First-principles data

Within r2SCAN, tetragonal SnO₂ (P42/mnm) with 4.17% of the Sn atoms replaced by W (1.1×10²¹ cm⁻³) (periodic array of neutral dopants, at the undoped r2SCAN lattice, site symmetry mmm) (remark: not checked against measurements) is found to have an average W nearest-neighbor distance of 1.992 Å, a smallest interatomic separation between W and its nearest neighbors (NN) of 1.965 Å, a maximum nearest-neighbour distance of W of 2.005 Å, a W off-center displacement of 0.00 Å, a mag. moment/dopant of 1.25 μ_B and a mean nearest-neighbour distance at the substitution site in the pristine host of 2.064 Å.

Within r2SCAN, C2/m β-Ga₂O₃ with 8.33% W-for-Ga substitution (3.2×10²¹ dopants per cm³) (periodic array of neutral dopants, site beside 6 O, at the undoped r2SCAN lattice, site symmetry m) (remark: not checked against measurements) is found to have an average W nearest-neighbor distance of 2.092 Å, a smallest interatomic separation between W and its nearest neighbors (NN) of 2.058 Å, a maximum nearest-neighbour distance of W of 2.127 Å, a W off-center displacement of 0.02 Å, a mag. moment/dopant of 2.95 μ_B and a mean nearest-neighbour distance at the substitution site in the pristine host of 1.998 Å.